DFT results

With rev-vdW-DF2, we obtain for NH2 adsorbed on Ru(0001) precovered with 1.9 chd per nm² (1.59 nm² cell, chd: 1,3-cyclohexadiene) (remark: this method missed its lab check on clean surfaces; the clean surface's cell may differ in width) a change in adsorption energy from the clean surface (positive if weaker) of 0.11 eV.
With r²SCAN+rVV10//rev-vdW-DF2, we obtain for O-precovered Mo(110) (10.7 O per nm²) with adsorbed CHOH (cell cross-section 1.12 nm^2) (remark: the same calculation in rev-vdW-DF2 missed its lab check on clean surfaces; an adsorbed state may be short-lived; the layer has a lower arrangement that the search missed) a change in adsorption energy from the clean surface (positive if weaker) of 0.18 eV.